| Compound | Symmetry | Case | lab value | Functional | Remark | Result |
|---|---|---|---|---|---|---|
| Zr2SnS6 | P63/mmc, #194 | - | - | r2SCAN+rVV10 | - | magnetization M 0.00 μ_B/atom |
| KTeCl6 | C2/c, #15 | - | - | HSE06 | - | computed lowest direct bandgap 2.02 eV |
| VPd4Cu3 | Im-3m, #229 | double counting: fixed, bands: pbesol, kelvin: 600 | - | PBEsol+DMFT at 600 K with a fixed double counting, paramagnetic | - | computed paramagnetic-phase band gap from dynamical mean-field theory 0.0 eV; maximum persistent local moment μ_loc (one Cartesian component, paramagnetic DMFT) 2.20 Bohr magnetons; maximum instantaneous local moment along a single axis (DMFT) 2.67 Bohr magnetons |
| K42Ag10MnTe27 | C2 | - | - | r2SCAN | the magnetic order is undecided | magnetization M 0.06 μ_B/atom |
| CuSi2N3 | Cmc21, #36 | - | - | r2SCAN | - | ΔEf -0.86 eV atom⁻¹ |
| Zn2SnSb2Te | R3m | - | - | r2SCAN+rVV10 | - | bulk modulus B0 49 GPa |
| Ti7Mn8Al | Pm-3m | - | - | r2SCAN | - | bulk modulus B0 79 GPa |
| Pd10In7 | Cm, #8 | - | - | r2SCAN | - | bulk modulus B0 130 GPa |
| ZrO(SeO3) | P21/c, #14 | nonmagnetic calculation | - | r2SCAN+rVV10 | - | crystallographic density Dx 4.27 g/cm^3; E_coh 5.49 eV atom⁻¹ |
| SrO2 | Pa-3 | - | SrO2 (I4/mmm): formation enthalpy = -633.4 kJ/mol (298 K) | r2SCAN | - | ΔEf -1.99 eV atom⁻¹ |
| CaTiN2 | Pmmn, #59 | - | - | r2SCAN | - | crystallographic density Dx 3.60 g/cm^3; energy relative to the most stable decomposition products -93 meV per atom; E_coh 5.73 eV atom⁻¹ |
| Al5N4 | P-3m1, #164 | - | - | r2SCAN | - | mean atomic volume 9.2 Å3/atom |
| U2FeIr3 | P63/mmc | - | - | r2SCAN | - | ΔEf -0.60 eV atom⁻¹ |
| YCoIn2 | C2/m, #12 | - | - | r2SCAN | the magnetic order is undecided | magnetization M 0.43 μ_B/atom |
| GdSbO3 | Pnma, #62 | - | - | HSE06 | - | computed lowest direct bandgap 1.78 eV |
| BaAu2Ge | I-42d, #122 | (101) face | - | r2SCAN+rVV10 | - | specific surface energy 0.31 J/m² |
| Ti3Mo | R-3m, #166 | - | - | r2SCAN | - | mean atomic volume 16.6 Å3/atom |
| MnFe2F9 | C2/c, #15 | - | - | r2SCAN+U | - | bulk modulus B0 28 GPa |
| Tl2Cd3Te4 | P-4m2, #115 | - | - | r2SCAN | - | high-frequency dielectric constant ε∞ (r2SCAN) 9.55 |
| CsAu | P63/mmc | (10-10) surface | CsAu (Pm-3m): ionisation energy = 4 eV (photoemission threshold) | r2SCAN | - | ionization potential 4.65 eV |
| Mg2MnSnO6 | P-31c, #163 | - | - | r2SCAN+U+rVV10 | - | mean atomic volume 10.5 Å3/atom |
| La5YGe4 | P1, #1 | - | - | r2SCAN | the magnetic order is undecided | magnetization M 0.00 μ_B/atom |
| SiB2CS2 | R3m | - | - | HSE06 | - | computed lowest direct bandgap 4.22 eV |
| RuV2O5 | P-1 | - | - | r2SCAN+U | - | ΔEf -2.07 eV atom⁻¹ |
| SrLa2ZnO5 | P4/mmm, #123 | - | - | r2SCAN | - | computed lowest direct bandgap 1.19 eV |
| Cr2Th3N6 | I4/mmm, #139 | - | - | r2SCAN | - | ΔEf -1.48 eV atom⁻¹ |
| Ag3GaI4 | Cm | compare: mixture | - | RPBE | - | V0 (RPBE) 48.50 Å3/atom; energy of formation E_f at the RPBE level -0.311 eV atom⁻¹ |
| LiNi | P-6m2, #187 | - | - | r2SCAN | - | mean atomic volume 11.0 Å3/atom |
| HfSnO4 | Pca21 | - | - | r2SCAN+rVV10 | - | magnetization M 0.00 μ_B/atom |
| LuOF | P21/c | - | - | r2SCAN | - | G 62 GPa; modulus of elasticity 163 GPa |
| Mn6O6TeF6 | R-3, #148 | (10-11) face | - | r2SCAN | - | specific surface energy 0.65 J/m² |
| TiWF6 | P-1 | - | - | r2SCAN | - | bulk modulus B0 22 GPa |